With r²SCAN, we obtain for In8ZrRu(BO3)10 (space group P-1) an incompressibility of 176 GPa. With r2SCAN+U, we obtain for Cs16Li16Co7BO32 (space group P1) (remark: the magnetic order is undecided) a net magnetization of 0.06 μB/atom. Calculations on the (0 0 1) facet of monoclinic Mg2RuSi2 (space group C2/m) with r²SCAN yield an E_vac − EF of 4.35 eV. Calculations on rhombohedral CsK3MgBr6 (space group R-3c) with r2SCAN+rVV10 yield an enthalpy of formation of -1.91 eV atom⁻¹. With r²SCAN, we obtain for monoclinic GeIrSe (space group P21/c) a net magnetization of 0.00 μB/atom. Calculations on hexagonal Ba6PdBi2 (space group P-62m) with r2SCAN+rVV10 yield an enthalpy of formation of -0.74 eV atom⁻¹. Calculations on TiSi7As8S8 (space group P1) with rev-vdW-DF2 yield a calculated band gap of 0.97 eV. With r²SCAN, we obtain for orthorhombic Ti7Pd11In2 (space group Imm2) (remark: the magnetic order is undecided) a maximum magnetic moment on an individual atom of 0.83 μ_B, a saturation magnetisation μ_0M_s of 0.06 T, a modulus of the electron spin polarization P(EF) of 3 % and an energy gain of the FM state over the most stable alternative spin configuration of -2 meV per magnetic atom.